Simulation summary

Compound	Space group	System	Method	Remark	Result	experiment
BeReB₄	P-6m2	-	DFT (r2SCAN)	-	formation enthalpy -0.15 eV/atom	-
LiUCl6	R-3	-	r2SCAN+rVV10	-	D_calc 3.74 g/cc; ΔE vs. competing phases 8 meV/atom; atomization energy per atom 3.97 eV/atom	-
InTe	P6₃/mmc	-	hybrid DFT (HSE06)	-	magnetic moment per atom 0.00 Bohr magnetons per atom	-
Al₂AuMg	Cmcm	wavelength: 250, thickness: 10	DFT-PBEsol	-	yellowness (b*) -3; CIE 1976 a,b chroma 3; flat-surface absorptance averaged over the solar spectrum 32 %; visible light transmittance of a film 10 nm thick 13 %; hyperbolic window width ΔE 0.00 eV; reflectance difference between polarizations at 250 nm 2 points	-
Cu₃TaMg₂P₄	P-42m	-	DFT (LDA)	without LO-TO splitting	highest optical phonon frequency at Γ 409 cm-1	-
MnMo₂B₄	Immm	-	r2SCAN, from the Fermi surface	-	direction-averaged plasma frequency 3.38 eV	-
Sr3Cu4P4F2	I4/mmm	-	DFT (r2SCAN)	-	magnetic moment per atom 0.00 Bohr magnetons per atom	-
AlN₂H₆I₃	C2/m	-	HSE06+D3	-	calculated minimum direct band gap 3.73 eV; D_calc 3.70 g/cc; ΔE vs. competing phases 25 meV/atom	-
BeNaBO₃	C2/m	-	r2SCAN+rVV10	-	V/N 10.1 Å³/atom	-
Ti₂Nd₂O₇	I4/mmm	-	DFT (r2SCAN)	-	D_calc 5.27 g/cc	Ti2Nd2O7 (P21/m): density 5850 kg/m³
Hf2BiP	P63/mmc	-	DFT (r2SCAN)	-	formation enthalpy -0.91 eV/atom	-
Ba₂NH	R-3m	-	r2SCANh	-	formation enthalpy -0.66 eV/atom	-
Be₅NiB₂	I4/mcm	-	DFT (r2SCAN)	-	magnetic moment per atom 0.00 Bohr magnetons per atom	-
CaPbBr4	Fdd2	-	DFT (r2SCAN)	-	average electron effective mass 0.95 m_e	-
NbTiB₂Cl₂	P3m1	-	DFT-PBEsol	-	D_calc 4.48 g/cc; density of states at the Fermi energy 0.32 per eV per atom	-
Zn₄Au₃Pd	Im-3m	-	DFT (r2SCAN)	-	formation enthalpy -0.32 eV/atom	-
sinoite (Si₂ON₂)	-	-	DFT (r2SCAN)	-	D_calc 2.81 g/cc; ΔE vs. competing phases -31 meV/atom	density 2.81 g/cm³ (orthorhombic, theoretical density)
SrCaPd2N2	Pmmm	-	r2SCAN+rVV10	-	ħω_p (max) 7.90 eV; ω_p,max/ω_p,mid 6.1	-
WCuBa₂O₆	I4/mmm	-	DFT (r2SCAN)	-	formation enthalpy -2.50 eV/atom	-
calcite-type GaBO₃	-	-	hybrid DFT (HSE06)	without LO-TO splitting	highest optical phonon frequency at Γ 1270 cm-1	-
Hg₇Te₆I₂	Imm2	-	HSE06 with spin-orbit coupling	-	E_g (HSE06+SOC) 0.93 eV; HSE06 spin-splitting energy ΔE at the VBM 4 meV; Rashba parameter at the valence band maximum (HSE06) 0.15 eV Å; proportion of spin along one axis at the top of the valence band (HSE06 functional) 92 %; overall single-axis fraction of the VBM spin texture (HSE06) 54 %; conduction-band-edge spin splitting calculated with HSE06 2 meV	-
BaPbF4	R-3m	-	hybrid DFT (HSE06)	-	calculated E_gap 6.07 eV	-
SnCuLa₃Se₇	P6₃	-	DFT (r2SCAN)	without LO-TO splitting	highest optical phonon frequency at Γ 260 cm-1	-
Rb2Y2W3O13	C2/c	-	r2SCAN, of the electrons alone, at long wavelengths	-	refraction index 1.651; optical birefringence 0.098	-